compound  space group  case  method  remark  result
BO3Rh  R-3c, no. 167  -  DFT (PBE)  -  theoretical minimum direct band gap 1.16 eV
Cl7H3N2Si3  P1, no. 1  -  r2SCAN+D4  -  formation energy -1.12 eV per atom
copper sulfide Cu11S8  R3m, no. 160  non-spin-polarized  r2SCAN meta-GGA  -  density 5.24 g/cc; energy of cohesion 3.73 eV per atom; density of states at the Fermi level 0.616 per eV per atom
ZrTi3Be2B2  Pmm2  -  r2SCAN meta-GGA  -  max. atomic moment 0.40 μ_B; net magnetization 0.00 T; magnitude of the spin polarization at the Fermi level 11 %
BiOSe  C2/m, no. 12  -  r2SCAN+D4  -  formation energy -0.87 eV per atom
Br2Eu2O  Ibam, no. 72  -  DFT (PBE)  -  formation energy -2.36 eV per atom
Fe5Li4O24P6  P-1, no. 2  element: Li  r2SCAN meta-GGA  -  energy above the convex hull with all lithium removed 88 meV per atom
lithium nickel manganese oxide LiNiMnO4  P2/m, no. 10  -  r2SCAN+U  the magnetic order is undecided  max. atomic moment 2.64 μ_B; net magnetization 0.68 T; E(lowest non-FM order) − E(FM) 0.0 meV per magnetic atom
Cm2Zr3O9  P1, no. 1  -  r2SCAN meta-GGA  -  density 8.32 g/cc; energy relative to competing phases 50 meV per atom; energy of cohesion 7.21 eV per atom
AsB2P  Pna21, no. 33  -  r2SCAN meta-GGA  -  net spin moment 0.00 μB/atom
tantalum niobium carbide TaNb2C3  P63/mmc, no. 194  -  r2SCAN meta-GGA  -  formation energy -0.59 eV per atom
Sc2TiTaN5  Cm  -  DFT (PBEsol)  -  theoretical energy band gap 0.52 eV
rock-salt BaSe  Fm-3m, no. 225  -  an optimally tuned hybrid (PBE-based, with a spin-orbit correction)  -  offset of the lowest direct gap above the band gap, calculated with the optimally tuned hybrid 0.22 eV
cadmium thorium bromide CdThBr6  P-31c, no. 163  -  r2SCAN+D4  -  theoretical energy band gap 3.85 eV
GdAgPb6 intermetallic  Fm-3m, no. 225  -  r2SCAN meta-GGA  -  max. atomic moment 7.24 μ_B; net magnetization 0.00 T; magnitude of the spin polarization at the Fermi level 0.0 %; E(lowest non-FM order) − E(FM) -47 meV per magnetic atom
AgNiF4  P21/c  -  r2SCAN+rVV10  -  degree of spin polarisation of a current flowing in the best direction 0.0 %; largest altermagnetic splitting between spin-up and spin-down bands 0.00 eV; mean altermagnetic band splitting 0.000 eV; energy of the lowest non-altermagnetic order relative to the lowest altermagnetic order -0.2 meV per magnetic atom